NiAl(110) deposited on TiSi$_{2}$(111) (C49 structure) / r2SCAN+rVV10 / metal–substrate distance: 1.72 Å